DFT results

| crystal | symmetry | case | method | remark | maximum atom-resolved spin moment [μB] |
|---|---|---|---|---|---|
| Ba2ZrRuO6 | C2/m | - | revTPSS | - | 1.444 |
| hexagonal MgNiC | P6_222 | - | DFT-PBE | - | 0.000 |
| hexagonal Li2TiMoO4 | P-6m2 | fixed Li2HfMoO4 cell | DFT-PBEsol | doubtful | 0.293 |
| tetragonal Co4V4Ge7 | I4/mmm | - | DFT-PBE | - | 0.000 |